ScHBrI (space group P3m1) | r²SCAN+D3(BJ) | enthalpy of formation: -1.49 eV atom⁻¹
orthorhombic In6PAs5 (space group C222) | DFT (r2SCAN) | unit-cell parameter a: 6.075 angstrom | lattice parameter b: 18.22 angstrom | cell length c: 6.076 angstrom | ρ: 5.405 g/cm³ | average nearest-neighbor distance: 2.613 angstrom | shortest center-to-vertex distance in the In coordination polyhedron: 2.577 angstrom
orthorhombic LuMn2B6 (space group Immm) | DFT (PBEsol) | reflectivity at 589 nm: 53.97 % | index of refraction n for 589 nm light: 2.596 | extinction coefficient κ (λ = 589 nm): 3.103 | index of refraction n for 193 nm light: 1.987 | extinction coefficient κ (λ = 193 nm): 2.056
monoclinic AgCo2Cu2Al5 (space group C2/m) | DFT (r2SCAN) | Ag-site bond length averaged over the 10 nearest neighbours: 2.659 angstrom
hexagonal ScV2 (space group P6/mmm), under biaxial strain of +3% in the (0001) plane | CHGNet 0.3.0 (machine-learned potential) | energy relative to the unstrained structure: 17.38 meV atom⁻¹ | direction-averaged in-plane stress σip (positive for tension): 4.132 GPa
tetragonal Sc6Ru4FeCo (space group P4/mmm), +2% axial strain in the [100] direction | CHGNet 0.3.0 (machine-learned potential) | energy relative to the unstrained structure: 1.055 meV atom⁻¹ | σ (uniaxial, tension positive): 1.067 GPa
trigonal ReZr2S2Se4 (space group P3m1) | r²SCAN+rVV10 | theoretical energy band gap: 0.00 eV
monoclinic AgZn2InSe4 (space group Pm) | DFT (PBEsol) | In-site bond length averaged over the 4 nearest neighbours: 2.617 angstrom
orthorhombic MnFe4Pt3Pd4 (space group Pmmm), sheared by +4.5% between the [100] and [010] axes | v2-sregTM (remark: not the ground state) | mean density of states in a window of roughly ±0.4 eV centred on EF: 0.783 states/eV per atom | spin polarization ratio near the Fermi energy: -46.64 % | maximum local spin moment: 3.711 μ_B
Na4Si3Ge (space group Pmm2), +1% biaxial strain in the (010) plane | r²SCAN-L | theoretical energy band gap: 0.00 eV
triclinic CH7In3O (space group P-1) | r²SCAN+D3(BJ) | direction-averaged hole mass mh (harmonic mean): 1.178 m0
orthorhombic Nb2S5 (space group Pnma) | DFT (PBEsol) | median optical transition energy E_med: 2.724 eV